Simulation summary

Task: estimate the optB88-vdW result for triclinic Ru₅PtAg₄Cu₄ (space group P1̄) (remark: doubtful: it includes the strain energy of another functional's geometry).
Answer: energy of mixing from Pt3Ag2Cu2 and Ru3Ag2Cu2 in the C2/m structure 11.22 meV/atom